Calculated properties

When a (001)-cut slab of alpha-PbO2-type TiO2 (Pbcn) with 6 cationic layers and vacuum on both sides (indexed on a 4.5 × 5.5 × 4.9 Å cell, 2×1 cell, with 3 H2O taken up on each face per 50 Å² cell) is calculated with one-shot HSE06 on r2SCAN+rVV10 orbitals and geometries (remark: this method missed its lab check; sensitive to the arrangement of H; the k-mesh can miss a band edge), the ionization energy from the bulk VBM averaged over both surfaces is 7.25 eV. When an O atom (bonded to 1 In, 1 Ga and 1 Zn; 3.09 Å from the defect) at an O vacancy holding one H (charge +1; as H on metal; the missing O was bonded to 2 Ga and 1 Zn; nearest metals Zn at 1.6 Å, Ga at 1.7 Å, Ga at 3.1 Å, Ga at 3.1 Å and Ga at 3.3 Å) in amorphous In-Ga-Zn oxide (In:Ga:Zn = 1:4:1) is calculated with r²SCAN (remark: not checked against measurements; a learned potential made the glass; without the cell's charged background, about 0.2 eV higher per unit of positive charge; with the core hole its sign may differ), the O 1s binding energy shift without final-state effects, relative to the O average in the defect-free film is -0.14 eV and the initial-state O 1s core-level binding energy shift relative to the same atom in the defect-free structure is -0.05 eV. When the gas-phase reaction NbCl3I2 + HI → NbCl2I3 + HCl is calculated with r2SCAN-D4//ωB97X-D3(BJ) (remark: the same calculation in ωB97M-V missed its lab check on activation energies), the enthalpy barrier at 298 K with respect to the free reactants on the singlet potential energy surface is 16.8 kJ/mol. When the reaction Ni(iPr-amd)2* → Ni(CH3CH(CH2)NC(CH3)NCH(CH3)CH3)(iPr-amd)* + H* on Ni/Si-terminated NiSi(010) (axes b < a < c) (iPr-amd: N,N'-diisopropylacetamidinate) is calculated with optB88-vdW//rev-vdW-DF2 (remark: this method puts whole depositions too far uphill; the surface itself rearranges), the ΔE of reaction with adsorbates at infinite separation is -1.42 eV. When a C atom (bonded to 3 H and C; one of 2 alike) of intact adsorbed acetylacetone (enol) on fluorinated monoclinic HfO2(-111), with 18.3 F per nm² (coverage 0.76 per nm²) is calculated with r2SCAN ΔSCF on r2SCAN+rVV10 geometries (remark: not checked against measurements; the surface is metastable, as it has a lower form; a bond of the surface opens), the core-level C 1s binding-energy shift relative to C bonded to 3 H and C in gaseous Hacac, a mean over 2 such atoms is 1.29 eV, the initial-state part of the C 1s shift (relative to C bonded to 3 H and C in gaseous Hacac, a mean over 2 such atoms) is 2.22 eV and the final-state (screening) part of the C 1s shift (relative to C bonded to 3 H and C in gaseous Hacac, a mean over 2 such atoms) is -0.93 eV. We ran rev-vdW-DF2 on an ordered monolayer of the thiol C7H8S (R-SH → RS* + H*, R = benzyl, H* on a surface anion) on uncoated rutile-phase SnO2(110) (2.33 molecules per nm², 1 per cell) (remark: not checked against measurements; sensitive to the slab's thickness) and found that its average reaction energy per adsorbate (uncoated surface and gas as reference, negative = favourable) is -2.23 eV and its SAM formation energy per area vs the unfunctionalized surface and gas-phase precursor (favorable when negative) is -5.2 eV/nm². We ran PBEsol on r2SCAN+rVV10 geometries on a shorted FeCAP made of (001)-oriented Pca21 HfO2 and Rh(111) electrodes (8 cation planes thick, fcc Rh strained to fit the film, abrupt single-domain model, polarization counted from cubic fluorite) (remark: not checked against measurements; the electrode is strained by up to 5.8%) and found that its out-of-plane electric field in the film (negative when opposite to the polarization) is 3.9 MV/cm. When a Zn atom (neighbours O at 1.90, 1.98 and 2.12 Å; H at 1.75 Å; nearest metal In at 3.04 Å; 1.75 Å from the defect) at interstitial H (charge -1; as H on metal; nearest metals Zn at 1.8 Å, In at 1.8 Å, Zn at 3.2 Å, Ga at 3.4 Å and Ga at 3.7 Å) in amorphous In-Ga-Zn-O (In:Ga:Zn = 4:1:1) is calculated with r2SCAN ΔSCF (remark: not checked against measurements; a learned potential made the glass; usually not the lowest form at this charge; includes a lasting rearrangement of the glass; without the cell's charged background, about 0.2 eV higher per unit of positive charge), the Zn 2p XPS binding energy shift vs. the mean over Zn atoms in the defect-free film is -0.03 eV.